Within r2SCAN+rVV10, In2GeSe [R-3m] is found to have a formation energy of -0.17 eV/atom.

Within r2SCAN, PbAl2O4 [Ama2] is found to have a formation energy of -2.73 eV/atom.

PbAs2O6 [P-31m] was studied in r2SCAN, where its formation energy equals -1.39 eV/atom.

Within r2SCAN+rVV10, AlS [R3m] is found to have a formation energy of -1.02 eV/atom.

Fe2Ir [Cmcm] was studied in r2SCAN, where its formation energy equals -0.16 eV/atom.

Within r2SCAN, ErNiSi [Pnma] is found to have a formation energy of -0.88 eV/atom.

Within HSEsol, Mg3InGaO6 [R3m] is found to have a formation energy of -2.39 eV/atom.

Be32Se31S [P-43m] was studied in r2SCAN, where its formation energy equals -0.95 eV/atom.

Within r2SCAN, YScO2 [R-3m] is found to have a formation energy of -3.16 eV/atom.

ZnHf3N2 [P6_3/mmc] was studied in r2SCAN, where its formation energy equals -1.32 eV/atom.

Sc4RhIn3 [P4/mmm] was studied in r2SCAN, where its formation energy equals -0.67 eV/atom.

Within r2SCAN, Ti5VN4 [Pmmm] is found to have a formation energy of -1.58 eV/atom.